Computed values

the vapor-phase conversion of W(CH3)6 and AlH3 into WH(CH3)5 and AlH2(CH3) by exchange of ligands was studied in ωB97X-D3(BJ), where its reaction entropy at 298 K and 1 bar equals 42.9 J/(mol K) and its zero-point contribution to the reaction enthalpy equals 1.0 kJ/mol. Within ωB97X-D3(BJ), the bimolecular oxidative-addition reaction between Mo(C6H6)(CO)2(g) and SiH2Cl2(g) producing Mo(SiH2Cl)(C6H6)Cl(CO)2(g) (remark: the path may end in a higher isomer of the product) is found to have a reaction entropy at 298 K and 1 bar of -176.7 J/(mol K) and a zero-point contribution to the reaction enthalpy of 6.0 kJ/mol.